First-principles data

crystal, symmetry, functional, spin Hall conductivity σ_SH from the r2SCAN meta-GGA [ħ/e S/cm], r2SCAN spin Hall conductivity with spin polarization parallel to the spin current [ħ/e S/cm]
BiSb3, R-3m, "r2SCAN, intrinsic part, bands filled at 300 K", 607, 241
tetragonal Bi3PbLi4, "I4/mmm, No. 139", "r2SCAN, intrinsic part, bands filled at 300 K", 305, 144
tetragonal SnBiTe, "P4/nmm, No. 129", "r2SCAN, intrinsic part, bands filled at 300 K", -56, 58
hexagonal Nb4Tl3O8, "P-6m2, No. 187", "r2SCAN, intrinsic part, bands filled at 300 K", 14, 38
tetragonal PbThSb, "P4/nmm, No. 129", "r2SCAN, intrinsic part, bands filled at 300 K", -47, 195
orthorhombic Cu4Pt3IrAs, "Amm2, No. 38", "r2SCAN, intrinsic part, bands filled at 300 K", 535, 351
anti-CdI2-type tantalum hemicarbide, -, "r2SCAN, intrinsic part, bands filled at 300 K", -1181, 78
hexagonal BiInPt4Te2, "P-6m2, No. 187", "r2SCAN, intrinsic part, bands filled at 300 K", 320, 46